First-principles data

Si: the Si(001) surface with 3 Ge and 2 H added, and 1 Si removed, structure fd6be2 was studied in PBEsol, where its energy referenced to the starting point equals 0.03 eV.